DFT results

## RhClI2, Te(I) in a sheet, 1 in 16
PBEsol results
remark: doubtful
electron affinity (EA): 5.06 eV

## orthorhombic perovskite strontium molybdate(IV) [Imma, no. 74]
r2SCAN results
cell volume per atom: 12.6 A^3/atom

## Mg2GaPN4 [Pmn21, no. 31], S(N) (site 3 of 3), 1 in 16
MACE-MPA-0 (machine-learned potential) results
substitution energy: 1.33 eV

## Fe7Co [I4/mmm], (100) surface, 9.9 Å film
MS0 results
work function φ: 4.61 eV

## Zr2SnPtS8 [P-3m1], V substituting for Pt, 1 in 4
r2SCAN+rVV10 results
lattice parameter a: 3.628 Å
c: 22.90 Å
mean dopant–neighbour distance over the 6 closest atoms: 2.429 Å
ΔV_atom/V_atom: -0.038 %

## CdHg4Se2Te3 [R3m], (11-20) surface, 4.5 Å film
r2SCAN results
theoretical minimum direct energy gap: 1.568 eV

## SrCuPtGe2 [I-4m2, no. 119], (100) slab, 6.4 Å film
HSE06 results
theoretical band gap Eg: 0.00 eV

## ZrTi7N8 [Cmmm, no. 65], V(N)^{0} (site 2 of 3), 32-atom cell
HISS results
DOS near EF (about ±0.4 eV): 0.325 states/eV per atom

## Bi8O8Te3S [P4/mmm, no. 123]
PBEsol results
enthalpy of formation: -0.98 eV/atom

## Ba3NiN2O [P4/mmm, no. 123]
v2-sregTM results
maximum spin magnetic moment on a single atom: 0.986 μ_B

## Ca2H3Br [P-3m1, no. 164]
PET-OMat-S (machine-learned potential) results
B0: 42 GPa

## V4WRu, film with its surfaces parallel to the (110) planes, about 8 Å thick, with Fe for the outermost Ru
PBEsol results
work function φ: 4.72 eV